Calculated properties

Calculations on the first transition state in the aqueous cleavage of the Ge-O bond of Ge(GeH3)(OH)2-OGeH3 (a cluster model of germanium's native oxide) by water (3 further explicit waters, in pure water, associative path; at this point: Ge-O forms and 2 H transfers) with ωB97M-V/SMD//B3LYP-D4 yield a Ge(central)–O(leaving) Wiberg index of 0.59, an IAO atomic charge at the Ge centre of 1.32 e, an IAO-derived partial atomic charge on the O being displaced of -0.84 e and a Wiberg index of the developing Ge···O bond of 0.50.

Calculations on an α-In₂Se₃-type monolayer of AlInSeTe₂ with Te-Al-Se-In-Te stacking from the bottom (the polar form is the one with its fourfold metal below, in the reversed form with its fourfold metal above, on the polar form's lattice) with HSE06 on r2SCAN+rVV10 geometries (remark: not checked against measurements) yield a vacuum-aligned VBM (top-side vacuum, at fractional distance 0.14 from Γ to M) of -5.138 eV and an EC(M) − E_vac,top of -3.214 eV.

Calculations on the surface reaction CH₃CH₂OH* → CH₃CHOH* + H* on the (0001) face of ruthenium at an initial methylcyclopentadienyl (MeCp) coverage of 1.9 nm⁻² (1.59 nm² cell) with RPBE//rev-vdW-DF2 yield a reverse activation barrier from the separately adsorbed products of 0.84 eV.

Calculations on a Hᵢ-O_C pair in 4H-silicon carbide (on the quasi-cubic site of C, net spin 0 μB at charge +1 and 1 μB at charge 0, in a metastable form at charge +1) with HISS (remark: such values missed their lab check) yield a vertical photoionization energy for electron emission from charge state 0 of 1.00 eV and a classical (Franck-Condon) emission energy for radiative hole capture at charge 0 of 2.68 eV.

Calculations on indium in place of an tungsten atom in amorphous W₃₉Si₂₃N₃₈ (mean over sites) with PBEsol on r2SCAN geometries (remark: not checked against measurements; a learned potential made the glass; only 2 sites gave a value; sites were chosen for an easy hop of the host's atom) yield a migration energy for exchange with a neighbouring W vacancy of 1.22 eV.

Calculations on an O vacancy with added 2 H near the interface of amorphous Al2O3 on SnO(001) (2.7 Å into the SnO from interface 1) with HISS (remark: one site in one model; includes a wider rearrangement of the stack; a lower state of another sort isn't counted; the passivant doesn't stay bonded at the defect; not checked against measurements) yield a passivation reaction energy relative to H₂ molecules, with the Fermi level at SnO midgap (negative if exothermic) of 0.27 eV.

With LAK on r2SCAN geometries, we obtain for an O atom (bonded to 2 Ga and 1 Zn at 1.84 to 2.10 Å) (the higher in coupling of 2 such) in amorphous gallium zinc oxide with an atomic Ga:Zn ratio of 2:1 (defect-free, quenched sample 6) (remark: such values missed their lab check; a learned potential made the glass) a ¹⁷O quadrupole coupling constant (C_Q) of 4.24 MHz.

Calculations on a surface Cu atom (bonded to H and 9 Cu, and to Si of the adsorbate; 0.1 Å above the adsorbate-free surface's top heavy atom) beside the adsorbed product of the step SiH3(NiPr2) → SiH3* + NiPr2* on bare (111)-oriented copper surface (coverage 1.14 per nm²) with RPBE ΔSCF on r2SCAN+rVV10 geometries (remark: its lab check passed, but had no case like this; the product may have lower forms) yield an EB(Cu 2p3/2) (EF = 0, calibrated to one experimental line) of 932.97 eV and a copper 2p3/2 core-electron binding energy shift (ΔCEBE) from the same level in the substrate of 0.16 eV.

Calculations on an Ge atom dissolved interstitially in amorphous Cu₅₀Zr₅₀ (relaxed from the largest voids, mean over sites) with r²SCAN (remark: not checked against measurements; a learned potential made the glass) yield an E_sol vs. bulk Ge of -1.04 eV.

Calculations on an O atom (bonded to 2 In and 1 Ga; 3.37 Å from the defect) at an O vacancy (charge 0; the missing O was bonded to 2 In and 2 Zn; nearest metals Zn at 1.6 Å, Zn at 1.8 Å, In at 1.8 Å, In at 2.5 Å and Zn at 3.7 Å) in amorphous oxide with a metal composition of In:Ga:Zn = 3:1:1 with r²SCAN (remark: not checked against measurements; a learned potential made the glass; with the core hole its sign may differ) yield an O 1s XPS binding energy shift (initial-state approximation) referenced to the mean of all O sites in the defect-free film of 0.08 eV and an initial-state oxygen 1s core-electron binding energy minus that of the same atom without the defect of -0.14 eV.

With RPBE on r2SCAN geometries, we obtain for migration of the Na interstitial in hexagonal tantalum aluminum carbide Ta₂AlC in No. 194 (remark: not checked against measurements) an Em in the (001) plane of 0.19 eV, an upper bound on the migration barrier for three-dimensional diffusion of 8.33 eV and a dissolution energy of Na at the rate-limiting saddle point (reference: bulk sodium) of 4.98 eV.

With r²SCAN, we obtain for the •Ge≡Ge3 defect near the GeO₂/Ge(111) interface (0.9 Å into the Ge from interface 2, total charge 0, reaction: Ge• + H2 → Ge-H + H) (remark: one path at one site in one model; the released atom ends up bonded, not free; not checked against measurements) an activation barrier in the forward direction of 1.39 eV, a reverse barrier of 0.77 eV and a reaction energy of 0.61 eV.

Calculations on an O atom (bonded to C, and to Ga of the surface) of intact adsorbed HCOOH on bare GaAs(110) (coverage 0.74 per nm²) with PBEsol ΔSCF on r2SCAN+rVV10 geometries (remark: its lab check passed, but had no case like this; less sure, as electrons probably drifted into a level that the hole pulls down) yield a BE(O 1s) relative to E_vac of the surface prior to adsorption (single-line experimental calibration) of 537.86 eV.

With GGA-PBEsol, we obtain for orthorhombic zirconium disilicide in No. 63 (C49 structure, axes c < a < b, in shear on (010) along [001], other stresses relaxed) a true (Cauchy) shear stress when sheared by 19.2% of 15.1 GPa and a true (Cauchy) shear stress when sheared by 21% of 13.7 GPa.

Calculations on interstitial N in diamond cubic Si in Fd-3m (charge -1, no free-carrier scattering, 1e20 defects/cm³) with r2SCAN + T-matrix and Boltzmann transport (remark: this method missed its lab check on dopants that give free carriers; rough, as an atom is too loosely held to be harmonic; its structure depends on the supercell's size) yield a lattice thermal conductivity at room temperature with a boundary scattering length of 20 nm of 14.5 W/(m K), a lattice thermal conductivity at room temperature with a boundary scattering length of 100 nm of 29.6 W/(m K) and a lattice thermal conductivity at room temperature with a boundary scattering length of 1000 nm of 51.3 W/(m K).

Calculations on an Auᵢ center in rock salt lead selenide (with the pure elements as reservoirs) with rev-vdW-DF2 with HSE06 band edges (remark: a lower state may be missing; not checked against measurements) yield a formation energy with the Fermi level at midgap of 1.45 eV and a stable charge state q at midgap EF of 1 e.